With HSE06 (relaxed in HSE06), we obtain for H interstitial in amorphous In-W-Zn-O (In:W:Zn = 3:1:2) (155-atom cell, configuration 6, Fermi energy at the conduction band edge, ½H$_2$ reference) (remark: a learned potential made the glass; not checked against measurements; includes a lasting rearrangement of the glass) a formation energy at the most stable site (charge -1, as a hydroxyl beside two trapped electrons) of -1.23 eV.